beta-RbCO2, (010) facet, 16.9 Å thick by r²SCAN => surface energy γ 1.48 J m⁻²
TiTa2WN4 in #156, (11-20) facet, 4.3 Å thick by PET-OMat-S (machine-learned potential) => surface energy γ 2.46 J m⁻²
Ba2MgSO6 in Fm-3m, (110) surface, 11.0 Å film by r²SCAN => surface energy γ 1.09 J m⁻²
BaYNO in #29, (100) facet, 3.6 Å thick by GGA-PBEsol => surface energy γ 0.78 J m⁻²
CaAuAs in #187, (11-20) facet, 10.8 Å thick by HSE12s (remark: doubtful: it includes the strain energy of another functional's geometry) => surface energy γ 0.82 J m⁻²
MnFe2Co in #25, (110) facet, 7.9 Å thick by GGA-PBEsol => surface energy γ 3.02 J m⁻²
Sc4IrCu2Al in R-3m, (10-10) surface, 6.6 Å film by PET-MAD-S 1.6 (machine-learned potential) => surface energy γ 1.67 J m⁻²
LiLuTe2 in R-3m, (11-20) surface, 6.3 Å film by mBEEF (remark: doubtful: it includes the strain energy of another functional's geometry) => surface energy γ 0.67 J m⁻²